Calculated properties

- Hf₂Nb₂N₃ in R3̄m, spin-paired calculation: r2SCAN formation enthalpy -1.47 eV per atom
- NaGeAsO₅ in C2/c: PBEsol formation enthalpy -1.57 eV per atom
- potassium auride in I4/mmm: rev-vdW-DF2 formation enthalpy -0.10 eV per atom
- Cr₄Rh₃Ge in P4/mmm: PBE formation enthalpy -0.15 eV per atom
- VCo₂Zn in Fm3̄m: PBE formation enthalpy -0.16 eV per atom
- Ta₅ReB₄ in P4/m: PBE formation enthalpy -0.69 eV per atom
- Co2TaWO8 in P2: r2SCAN+U formation enthalpy -2.13 eV per atom
- LuZrH₃ in R3̄m: r2SCAN formation enthalpy -0.59 eV per atom